{"formula": "CsAuSe₃", "sg": "C2/c, no. 15", "case": "(1 1 0)-oriented surface, t_film = 11.0 Å", "xc": "r2SCAN+rVV10", "surface energy [J/m2]": 0.27}
{"formula": "beta-TiCu₄", "case": "(0 0 1)-oriented surface, t_film = 6.4 Å", "xc": "r2SCAN+rVV10", "density of states within about 0.2 eV of the Fermi level [states/eV per atom]": 0.492}